* C7H7LiO4 [P2_1/c, No. 14], S substituting for O (S(O)), 4e site (0.24, 0.05, 0.25), in equilibrium with the decomposition products of the host: r2SCAN+rVV10 with HSE06 band edges (remark: further charges may be stable) energy of defect formation with the Fermi level at the gap centre 0.36 eV
* beta-ZnP2 [P21/c], neutral P vacancy, site 4e at 0.08 0.74 0.89, P-rich: r²SCAN ΔE_f 2.65 eV
* BaGeTeO6 [P312, No. 149]: r2SCAN with HSE06 band edges (remark: only lower bounds) p-type Fermi-level pinning energy relative to the valence band maximum 1.86 eV, n-type doping limit (E_CBM − E_F) 0.51 eV
* calcium copper phosphide (CaCuP) [P6_3/mmc, No. 194], H interstitial (H(i)): HSE06 (0/-) charge transition level above the VBM 0.01 eV, (0/-) charge transition level below the CBM 0.40 eV
* Cu2SiS3 [Cmc2_1, No. 36], antisite Si on the Cu sublattice (Si(Cu)), in the growth regime where the defect forms most readily: r2SCAN with HSE06 band edges (remark: further charges may be stable) energy of defect formation with the Fermi level at the gap centre 3.10 eV
* spinel Y2ZnSe4, antisite Se on the Zn sublattice (Se(Zn)), in the growth regime where the defect forms most readily: r2SCAN+rVV10 with HSE06 band edges (remark: further charges may be stable) energy of defect formation with the Fermi level at the gap centre 1.65 eV
* zinc beryllium sulfide (ZnBeS2) [Pna2_1, No. 33], (010) surface, S-terminated, with ZnBe beneath, from the bulk band edges: HSE06 electron affinity 2.19 eV
* Zr6AuBi [Pm-3], (110) surface, ending in half a plane of AuBi over 2 Zr: r²SCAN electron work function 3.85 eV